First-principles data

| crystal | space group | case | functional | remark | result |
|---|---|---|---|---|---|
| Nb | Im-3m | r2SCAN structure | DFT-PBEsol | - | ballistic conductance per area (across the (001) plane) 1.95 ×10¹⁵ S/m²; ballistic conductance per area (across the (110) plane) 1.89 ×10¹⁵ S/m²; ballistic conductance per area (across the (111) plane) 1.89 ×10¹⁵ S/m² |
| ordered Ga$_{0.125}$Al$_{0.875}$N | Cm | aluminum-site tantalum, ordered alloy, Wyckoff position 4b, coordinated by 4 N at an average distance of 1.89 Å | r2SCAN with HSE06 band edges | - | zero phonon line (hole capture at charge +1) 3.39 eV; relaxation energy (hole capture at charge +1) 0.79 eV; mean phonon energy (hole capture at charge +1) 86 meV; lower bound on the Huang Rhys factor (hole capture at charge +1) 9.2; classical barrier to nonradiative capture (hole capture at charge +1) 2.14 eV; emission width at 300 K (hole capture at charge +1) 0.63 eV |
| CH$_2$C(C)CH$_2$O* + O* → CH$_2$C(C)CHO* + OH* step on the (10$\bar{1}$5) surface of Ru | - | - | rev-vdW-DF2 | not checked against measurements | reaction energy (each species adsorbed separately) 0.10 eV |
| bare monoclinic HfO2(-111) | - | ordered monolayer of the phosphonic acid C6H6F9O3P (R-PO(OH)2 → RPO3H* + H*, R = 1H,1H,2H,2H-perfluorohexyl, H* on a surface anion) | optB88-vdW on rev-vdW-DF2 geometries | this kind of calculation missed its lab check; at one density or more, protons moved, so the layer isn't quite the equation's product | packing density with the lowest energy per molecule (out of 2.29 and 3.44) 2.29 molecules/nm² |
| cyclo[CH(SiCl)CHCHCHCH]/tetragonal MoSi$_2$(112) (Si-terminated) | - | - | rev-vdW-DF2 | this method missed its lab check; the surface itself rearranges | formation energy (against HCl(g), SiH4(g), CH4(g) and H2(g)) 3.44 eV |
| the gas-phase ligand exchange IrCl(CO)3 + AlH3 → IrH(CO)3 + AlH2Cl | - | - | ωB97X-D3(BJ) | - | reaction entropy at 298 K and 1 bar 20.6 J/(mol K); zero-point contribution to the reaction enthalpy 4.2 kJ/mol |
| atomic Si on the Al-terminated RuAl(100) surface | - | 1.4 Si atoms/nm², most stable site | rev-vdW-DF2 | this method missed its lab check on pure metals | adsorption energy (Si taken from solid Si, negative if exothermic) 0.15 eV |
| gaseous B(PH3) | - | name: (phosphine)boron | PBE0-D3(BJ)//ωB97X-D3(BJ) | not checked against measurements | anion vertical detachment energy 1.08 eV |
| H$_2$SO$_4$-promoted aqueous-phase hydrolysis of the Si-O linkage in the Si(OH)$_2$F-OSi(OH)$_3$ cluster representing SiO$_2$ | - | reactants plus 3 explicit H2O, preformed etchant complex conc. 1 M, associative mechanism | PBE0-D3(BJ)/SMD//B3LYP-D4 | this method missed its lab check | Gibbs energy barrier at 25 °C (largest rise from the reactants or any minimum reached first) 59.5 kJ/mol; log10 of the Eyring rate per bond in s⁻¹ (25 °C, 1 mol/L of preassociated etchant) 2.4 |
| contact between (111)-oriented fcc Cu and (0001)-oriented hcp Ru | - | intermixed interface with ~25% of atoms randomly swapped between its two planes, lowest-energy of 3 small models, bottom crystal first, 13:12 matched surface cells, up to 1.4% strain, close-packed rows mutually rotated by 16° | RPBE | the same calculation in r2SCAN missed its lab check; the mixing is imposed, and needn't be stable | work of adhesion (between the lower Cu and the upper Ru, including the energy of unmixing) 2.17 J/m² |
| amorphous In-Ga-Zn-O (In:Ga:Zn = 2:1:1) | - | nearest metal to an H on metal at an O vacancy holding two H (charge 0) | HSE06 on r2SCAN geometries | such values missed their lab check; a learned potential made the glass; some sites include a lasting rearrangement of the glass | size of the quadrupole coupling C_Q of ⁷¹Ga (mean over 4 sites where that is Ga) 24.6 MHz; size of the quadrupole coupling C_Q of ⁷¹Ga (lowest of 4 sites where that is Ga) 21.3 MHz; size of the quadrupole coupling C_Q of ⁷¹Ga (highest of 4 sites where that is Ga) 32.8 MHz; scatter (1σ) of the size of the quadrupole coupling C_Q of ⁷¹Ga (over 4 sites where that is Ga) 5.5 MHz |
| amorphous In-Ga-Zn-O (In:Ga:Zn = 1:3:6) | - | In atom (neighbours O at 2.06, 2.12, 2.14, 2.14 and 2.19 Å; nearest metal Zn at 3.13 Å; 2.67 Å from the defect) at an O vacancy (charge +2; the missing O was bonded to 2 In, 1 Ga and 1 Zn; nearest metals In at 2.0 Å, Zn at 2.2 Å, Ga at 2.3 Å, In at 2.7 Å and Zn at 3.3 Å) | DFT-r2SCAN | not checked against measurements; a learned potential made the glass; includes a lasting rearrangement of the glass; without the cell's charged background, about 0.2 eV higher per unit of positive charge; with the core hole its sign may differ | initial-state In 1s binding-energy shift (relative to its element's mean in the defect-free film) 0.07 eV; initial-state In 1s binding-energy shift (relative to the same atom without the defect) 0.39 eV |